Simulation summary

chalcopyrite MgSiP2 (I-42d), Sr substituting for Mg, 1 in 10; HSE06 hybrid DFT (remark: doubtful: it includes the strain energy of another functional's geometry); substitution energy E_sub 0.22 eV
ScCuGa₂(010) slab (Cmcm), thickness t = 9.6 Å; r2SCAN meta-GGA; work function φ 3.70 eV
FePd9Ag2 (P4/mmm), neutral Ag-on-Pd antisite (site 1 of 4), 24-atom cell, from the pure elements; PET-OMat-S (machine-learned potential); energy of formation 0.35 eV
ZrMo₃S₅Te₃ (P3m1), Se dopant on a S site (site 4 of 5), site fraction 1/20; rVV10; substitution energy E_sub 0.74 eV
Sr2CuSi2O7 (P-421m); AM05; largest on-site spin moment 0.587 μB
FeCo₂Ni₂ (P1̄); DFT (PBEsol); cell length a 2.455 Å; b lattice parameter 4.248 Å; unit cell dimension c 5.525 Å; theoretical density 9.181 g cm⁻³; mean nearest-neighbour (NN) spacing 2.448 Å; average bond length from Ni to its 12 closest atoms 2.461 Å
K₂SnSe₃ (P1̄); HSE06 hybrid DFT; computed maximum gap around the Fermi energy 2.671 eV; computed HOMO-LUMO gap 2.671 eV
Sc₃Pt₂Ga₃ (P6̄2m); optB88-vdW; mean density of states in a window of roughly ±0.2 eV centred on EF 0.593 states/eV per atom